DFT results

Task: estimate the DFT (PBEsol) result for Y2CdSe4 (P3m1) (at 0.5 GPa).
Answer: hole conductivity effective mass (directional harmonic mean) 1.497 m₀

Q: What does DFT (LDA) give for Ruddlesden-Popper Sr<sub>2</sub>ZrO<sub>4</sub> (I4/mmm) (-2.4% uniaxial deformation along [001], cell otherwise fixed) (remark: doubtful)?
A: The hole conductivity effective mass (directional harmonic mean) is 1.481 m₀.

Task: estimate the MS2 result for ordered In<sub>0.5</sub>Sc<sub>0.5</sub>N (R3m).
Answer: hole conductivity effective mass (directional harmonic mean) 0.901 m₀

Task: estimate the DFT (PBEsol) result for BaAl2ZrO6 (P4/mmm).
Answer: hole conductivity effective mass (directional harmonic mean) 1.958 m₀

Task: estimate the DFT (LDA) result for B3 Cd4 O10 Sb1 (Cm) ((010) plane strained biaxially by -1%).
Answer: hole conductivity effective mass (directional harmonic mean) 2.406 m₀

Q: What does DFT (PBE) give for K2 Nb1 O6 Ta1 (P4/mmm) (+4.5% [110]/[001] shear strain) (remark: doubtful)?
A: The hole conductivity effective mass (directional harmonic mean) is 1.484 m₀.

Task: estimate the DFT (r2SCAN) result for As1 F6 K1 Rb2 (Fm-3m) (with the lattice vectors of Rb<sub>2</sub>KInF<sub>6</sub>).
Answer: hole conductivity effective mass (directional harmonic mean) 2.172 m₀

Task: estimate the DFT (PBE) result for Ba3 Hf1 O9 Ti2 (Cmm2).
Answer: hole conductivity effective mass (directional harmonic mean) 1.149 m₀

Q: What does DFT (LDA) give for Al2 Ga4 In1 N8 Y1 (Pm)?
A: The hole conductivity effective mass (directional harmonic mean) is 0.868 m₀.

Task: estimate the WC result for As1 Ba2 La1 O6 (C2/m) (with the lattice vectors of Ba<sub>2</sub>LaSbO<sub>6</sub>) (remark: doubtful).
Answer: hole conductivity effective mass (directional harmonic mean) 1.651 m₀

Q: What does DFT (PBE) give for a sheet of BiSbTe3?
A: The hole conductivity effective mass (directional harmonic mean) is 0.551 m₀.

Q: What does DFT (PBEsol) give for Bi1 Fe1 O6 Pb1 Ti1 (Imm2)?
A: The hole conductivity effective mass (directional harmonic mean) is 1.986 m₀ and the largest local spin magnetic moment μ<sub>spin</sub> is 3.862 μ_B.